Calculated properties

1. La$_{3}$ScO$_{6}$ in R$\bar{3}$, #148: SCAN calculated energy band gap 4.46 eV
2. W$_{3}$MoO$_{12}$ in Cm, #8, +2.4% [100] uniaxial strain, lateral dimensions fixed: HSE06@PBE calculated energy band gap 3.00 eV
3. HfMoO$_{5}$ in C2/m, #12, -2.4% [100] uniaxial strain, lateral dimensions fixed: HSE06@PBE calculated energy band gap 3.59 eV
4. NiCu$_{5}$ in C2/m, #12, (001) in-plane biaxial strain of -1%: r²SCAN calculated energy band gap 0.00 eV